Calculations on V substituting for Pt in PtIn2 (space group Fm-3m) (1 in 8) with PBEsol yield a substitution energy of 3.13 eV.
Calculations on Pt substituting for Si in YSi2 (space group P6/mmm) (1 in 16) with PET-OMAD-S (machine-learned potential) yield a substitution energy of -2.81 eV.
With r²SCAN, we obtain for an Al substitutional on Ga (site 1 of 6) in InGa$_{6}$P$_{7}$ (indium gallium phosphide) (space group No. 160) (1 in 18) a substitution energy of -0.46 eV.
Calculations on a Lu substitutional on Y (13-fold site) in Y$_{4}$Rh$_{3}$Au intermetallic (space group No. 123) (1 in 16) with SevenNet-l3i5 (machine-learned potential) yield a substitution energy of -0.24 eV.
With PBEsol, we obtain for a Br substitutional on Se in chalcopyrite silver gallium diselenide (1 in 16) a substitution energy of 0.78 eV.
With optB86b-vdW, we obtain for a Cd substitutional on Al in In$_{3}$GaAl$_{2}$N$_{6}$ (indium gallium aluminum nitride) (space group No. 5) (1 in 8) (remark: doubtful: it includes the strain energy of another functional's geometry) a substitution energy of 5.39 eV.
With r²SCAN, we obtain for a Ge substitutional on O (site 3 of 8) in Cu$_{2}$Nb$_{8}$O$_{21}$ (copper niobium oxide) (space group No. 12) (1 in 21) a substitution energy of 8.28 eV.
With MACE-MPA-0 (machine-learned potential), we obtain for a Ta substitutional on Zr in ZrRu$_{3}$C (zirconium ruthenium carbide) (space group No. 221) (1 in 8) a substitution energy of 0.83 eV.
With r²SCAN, we obtain for a Zr substitutional on Ta (site 2 of 4) in ordered Ta$_{0.5}$Nb$_{0.5}$As$_{0.125}$P$_{0.875}$ (space group No. 8) (1 in 8) a substitution energy of -0.46 eV.
Calculations on a Ta substitutional on Ti in ordered Hf$_{0.6}$Ti$_{0.4}$C (space group No. 12) (1 in 6) with OFR2 (remark: doubtful: it includes the strain energy of another functional's geometry) yield a substitution energy of -0.04 eV.
With PBEsol, we obtain for an Ag substitutional on Ge in hexagonal Mn$_{3}$Ge (1 in 6) a substitution energy of 2.46 eV.
Calculations on a Pb substitutional on Sn in thoreaulite (Ta$_{2}$SnO$_{6}$) (1 in 4) with WC (remark: doubtful: it includes the strain energy of another functional's geometry) yield a substitution energy of -0.01 eV.